Computed values

Compound & Space group & Case & Method & Result \\
\hline
ordered Ga0.5Al0.5 & R-3m, #166 & +3% biaxial strain parallel to (10-10) & DFT-LDA & density of states within about 0.2 eV of the Fermi level 0.382 states/eV per atom; mean in-plane stress, positive in tension 0.448 GPa \\
Si3N4 & P6_3/m, #176 & pressure: 20 GPa, input structure: P63/m & PET-MAD-S 1.6 (machine-learned potential) & enthalpy relative to the I-43d structure 3.69 meV/atom \\